r²SCAN gives Ba<sub>5</sub>GeN<sub>2</sub> (P2<sub>1</sub>/m, no. 11) a formation energy of -0.61 eV/atom. HSEsol predicts that BaAuAs (P6<sub>3</sub>/mmc, no. 194) has a formation energy of -1.04 eV/atom. r²SCAN gives Ni<sub>2</sub>GaAs (Pmn2<sub>1</sub>, no. 31) a formation energy of -0.33 eV/atom. r²SCAN gives Zr<sub>7</sub>C<sub>2</sub> (R3m, no. 160) a formation energy of -0.47 eV/atom. r²SCAN+U predicts that chromous oxide (CrO) (Cccm, no. 66) has a formation energy of -1.90 eV/atom. r²SCAN predicts that GdO2 (C2/m) has a formation energy of -3.12 eV/atom. r²SCAN gives Ba<sub>2</sub>ZnZrS<sub>5</sub> (Cmcm, no. 63) a formation energy of -1.87 eV/atom. r²SCAN+U+rVV10 gives vanadium(IV) oxide(M1) (P2<sub>1</sub>/c, no. 14) (no spin) a formation energy of -2.36 eV/atom. Experiment gives VO2 (P21/c) a formation enthalpy of -172 kcal/mol (298 K).